Calculated properties

formula & symmetry & method & result \\
\hline
AuTlI₂Cl₂ & C2/c & r2SCAN+rVV10 & mean Bader basin volume (Tl) 31.9 Å³; mean Bader basin volume (Au) 21.5 Å³; mean Bader basin volume (I) 40.6 Å³; mean Bader basin volume (Cl) 29.6 Å³ \\
Ca2LaZn2Si2 & R-3m & r2SCAN+rVV10 & mean Bader basin volume (Ca) 28.4 Å³; mean Bader basin volume (La) 23.0 Å³; mean Bader basin volume (Zn) 21.2 Å³; mean Bader basin volume (Si) 27.9 Å³ \\
Al₂Ga₂Zn & Ibam & DFT-r2SCAN & mean Bader basin volume (Zn) 17.2 Å³; mean Bader basin volume (Ga) 22.0 Å³; mean Bader basin volume (Al) 13.7 Å³ \\
H₃PO₄ (phosphoric acid) & P2₁/c & r2SCAN+rVV10 & mean Bader basin volume (H) 1.4 Å³; mean Bader basin volume (P) 2.8 Å³; mean Bader basin volume (O) 17.1 Å³ \\
SnK₂SeS & P2₁/m & r2SCAN+rVV10 & mean Bader basin volume (K) 23.0 Å³; mean Bader basin volume (Sn) 36.2 Å³; mean Bader basin volume (Se) 42.9 Å³; mean Bader basin volume (S) 37.9 Å³ \\
Cs2NpI4Cl2 & C2/m & r2SCAN+U & mean Bader basin volume (Cs) 41.7 Å³; mean Bader basin volume (Np) 20.2 Å³; mean Bader basin volume (I) 53.3 Å³; mean Bader basin volume (Cl) 36.4 Å³ \\
Co₂LiP₃O₁₀ & P2₁/m & r2SCAN+U & mean Bader basin volume (Li) 3.5 Å³; mean Bader basin volume (Co) 9.4 Å³; mean Bader basin volume (P) 2.8 Å³; mean Bader basin volume (O) 14.3 Å³ \\
Rh₃Ti₂Ca & P4/mmm & DFT-r2SCAN & mean Bader basin volume (Ca) 13.4 Å³; mean Bader basin volume (Ti) 9.3 Å³; mean Bader basin volume (Rh) 22.4 Å³ \\
C₂₀H₁₃ClO₃ & P1̄ & r2SCAN+rVV10 & mean Bader basin volume (C) 10.4 Å³; mean Bader basin volume (H) 6.4 Å³; mean Bader basin volume (O) 15.8 Å³; mean Bader basin volume (Cl) 29.5 Å³ \\
ordered Zr₂.₅Ti₂.₅Ge₃ & Amm2 & DFT-r2SCAN & mean Bader basin volume (Zr) 17.1 Å³; mean Bader basin volume (Ti) 11.8 Å³; mean Bader basin volume (Ge) 23.4 Å³ \\
Y₅O₄F₇ & Aea2 & DFT-r2SCAN & mean Bader basin volume (Y) 12.1 Å³; mean Bader basin volume (O) 14.1 Å³; mean Bader basin volume (F) 12.9 Å³ \\
IrCo₃Hf₄ & R3̄m & DFT-r2SCAN & mean Bader basin volume (Hf) 13.6 Å³; mean Bader basin volume (Co) 17.2 Å³; mean Bader basin volume (Ir) 25.0 Å³ \\